Compound  Case  Theory  Remark  Result
(0001) surface of β-Si3N4 terminated by NH2 (6.0 nm⁻²) and NH (6.0 nm⁻²)  etch step (*N)SiF3 + PF3(g) → *N(PF2) + SiF4(g) (PF3 breaking the last Si-N back bond; once the site has reacted with 2 HF), 1.50 nm² surface cell  HSE06-D3(BJ)//r2SCAN+rVV10  r2SCAN+rVV10 missed its lab check on barriers  activation energy from the adsorbed state 2.01 eV; ΔE‡ measured from the separated reactants 1.69 eV; reverse barrier height (from an intermediate state) 2.08 eV; overall barrier height (greatest energy of any state above any preceding one, desorption steps included) 2.01 eV
dimerized Ge(100)-(2×1) with one OH at the same end of every dimer in the row and one H at the opposite end  etch step (*Ge)2(*GeH)Ge(OH) + HF(g) + HF(g) → (*Ge)2(*GeH)GeF + HF(g) + H2O(g) (HF replacing OH, with a second HF as the proton's relay), at the Ge initially bonded to O at 1.80 Å and to Ge at 2.44, 2.45 and 2.52 Å, breaking its 1.80 Å bond, 1.28 nm² cell  HSE06-D3(BJ)//r2SCAN+rVV10 with a CCSD(T) cluster correction  r2SCAN+rVV10 missed its lab check on barriers  activation energy from the adsorbed state 0.80 eV; ΔE‡ measured from the separated reactants -0.65 eV; reverse activation energy relative to the adsorbed products 0.42 eV; overall barrier height (greatest energy of any state above any preceding one, desorption steps included) 1.25 eV
adsorbate-free m-HfO2(001)  etch step Br2(g) → Br (on 1 Hf and 1 O) + Br (on 2 Hf), with the surface's Hf-O formed, and Hf-O parted (Br2 breaking its Br-Br bond), 1.06 nm² surface cell  HSE06-D3(BJ)//r2SCAN+rVV10  not checked against measurements; a higher saddle may lie on the way; the saddle covers only a later part of the step; the surface is metastable, as it has a lower form  activation energy from the adsorbed state 0.37 eV; energy of the TS referenced to the separated reactants -1.24 eV
Si(100)-(2×1), with one H on each dimer atom  reaction Si-H* + B2H6 → Si-B2H5* + H2 (ligand exchange on a hydrogen-ended surface), 1.18 nm² cell  ωB97M-V//r2SCAN+rVV10 with a CCSD(T) cluster correction  not checked against measurements; other bonds change too  activation energy (largest minimum-to-saddle rise) 1.60 eV; reverse barrier (largest rise from a minimum to a saddle) 1.41 eV
α-quartz SiO2(10-10) with 7.6 × 10¹⁴ vicinal silanols cm⁻²  etch step (*O)2Si(OH)2 + H2O(g) → (*O)Si(OH)3 + *OH (H2O breaking the Si-O back bond; once the site has reacted with 1 H2O), 1.31 nm² surface cell  RPBE//r2SCAN+rVV10  r2SCAN+rVV10 missed its lab check on barriers; a higher saddle may lie on the way  activation energy from the adsorbed state 1.93 eV; ΔE‡ measured from the separated reactants 1.60 eV; ΔE‡_rev 1.23 eV
hydrogen-passivated Si0.5Ge0.5(100)-2×1 surface with a single H bonded to every dimer atom  etch step (*Si)GeF3 + HF(g) → *SiH + GeF4(g) (HF breaking the last Ge-Si back bond; once the site has reacted with 2 HF), Ge site with initial Ge-F bond lengths of 1.73, 1.75 and 1.75 Å and Ge-Si of 2.39 Å, cleavage of the 2.39 Å bond, 1.22 nm² surface cell  HSE06-D3(BJ)//r2SCAN+rVV10  r2SCAN+rVV10 missed its lab check on barriers; one random arrangement of the alloy  activation energy from the adsorbed state 2.29 eV; ΔE‡ measured from the separated reactants 1.91 eV
Ti(0001) with its terrace covered by 0.8 I per nm²  etch step *Ti + *I → TiI(g) (the Ti is an adatom, and takes I from the terrace), 1.19 nm² surface cell  rev-vdW-DF2//r2SCAN+rVV10  not checked against measurements; its electronic state is in doubt; r2SCAN+rVV10's magnetism here may be an artefact  barrier height 0.02 eV; reverse activation energy from the adsorbed products 0.12 eV
H-covered GaN(000-1)  reaction CH3(g) + H* → CH4(g) (abstraction by a radical) at a surface N atom, H on three top atoms in four, 1.05 nm² cell  RPBE//r2SCAN+rVV10  r2SCAN+rVV10 missed its lab check on barriers  activation energy from the adsorbed state 0.45 eV; apparent barrier referenced to separated reactants 0.45 eV; reverse activation energy from the adsorbed products 0.48 eV
bare InAs(001)-β2(2×4)  reaction PH3(g) → PH2* + H* (dissociative adsorption) at the two atoms of one dimer (bare As and bare As), top-layer dimer, 2.96 nm² cell  r2SCAN+rVV10  this method missed its lab check on barriers  activation energy from the adsorbed state 1.47 eV; apparent barrier referenced to separated reactants 0.81 eV; Eb,rev from an intermediate state 1.40 eV
amorphous InGaZnO4 with 6.9 OH per nm²  reaction O-H* + O-GaEt2* → (O)2GaEt* + C2H6 (later ligand exchange; following O-H* + GaEt3 → O-GaEt2* + C2H6; the grafted Ga is bonded to two O of the surface), 1.16 nm² cell  rev-vdW-DF2//r2SCAN+rVV10  r2SCAN+rVV10 missed its lab check on barriers; a higher saddle may lie on the way; a lower path may exist; one patch of a glass that a learned potential made  forward activation energy 1.58 eV; reverse activation energy from the adsorbed products 0.70 eV
clean (110) surface of GaAs  reaction CCl4(g) → CCl3* + Cl* (dissociative adsorption; CCl3 goes to the As atom and Cl to the Ga atom) at two top atoms that face each other across a trough (bare Ga and bare As), 1.35 nm² surface cell  HSE06-D3(BJ)//r2SCAN+rVV10  r2SCAN+rVV10 missed its lab check on barriers; its electronic state is in doubt; the path was followed in a higher electronic state  activation energy from the adsorbed state 0.72 eV; apparent barrier referenced to separated reactants 0.15 eV; backward reaction barrier 1.82 eV; overall activation energy, largest rise from any state to a later one 0.72 eV
hydroxylated α-Al2O3(0001) surface bearing 15.3 bridging OH per nm²  reaction O-H* + AlMeCl2 → O-AlCl2* + CH4 (first ligand exchange), 1.37 nm² supercell  HSE06-D3(BJ)//r2SCAN+rVV10  r2SCAN+rVV10 missed its lab check on barriers  activation energy from the adsorbed state 0.84 eV; E(TS) − E(separated reactants) -1.74 eV; reverse activation energy relative to the adsorbed products 1.71 eV
ZnF2(110) with one added ZnF2 unit  ligand transfer F* + SiCl2(CH3)2 → Cl* + SiFCl(CH3)2, which hands Cl to the added Zn atom (originally bonded to 5 F), 1.65 nm² surface cell  rev-vdW-DF2//r2SCAN+rVV10  r2SCAN+rVV10 missed its lab check on barriers  activation energy from the adsorbed state 0.24 eV; energy of the TS referenced to the separated reactants -0.70 eV; reverse activation energy from the adsorbed products 0.96 eV
clean (010) face of beta-Ga2O3  etch step CHF3(g) → CF2 (near the surface, with no covalent bond to it) + F (on 2 Ga) + H (on 1 O) (CHF3 breaking its C-F bond), 1.37 nm² surface cell  rev-vdW-DF2//r2SCAN+rVV10  not checked against measurements; other bonds change too; the surface is metastable, as it has a lower form  activation energy from the adsorbed state 0.74 eV; ΔE‡ measured from the separated reactants 0.23 eV; ΔE‡_rev 0.26 eV
amorphous Si2N2O with 1.7 NH2, 3.4 OH and 3.4 NH per nm²  etch step (*NH)(*O)Si(OH)2 + H2O(g) + H2O(g) → (*NH)Si(OH)3 + *OH + H2O(g) (H2O breaking the Si-O back bond, with a second H2O as the proton's relay; once the site has reacted with 1 H2O), at the Si that starts bonded to O at 1.62, O at 1.63, O at 1.66 and N at 1.71 Å, whose 1.66 Å bond breaks, 1.18 nm² cell  RPBE//r2SCAN+rVV10  r2SCAN+rVV10 missed its lab check on barriers; a higher saddle may lie on the way; its edge-sharing tetrahedra may be unusually reactive; one patch of a glass that a learned potential made; one site of one small amorphous model; the saddle covers only a later part of the step; the surface is metastable, as it has a lower form  activation energy from the adsorbed state 2.34 eV; ΔE‡ measured from the separated reactants 1.63 eV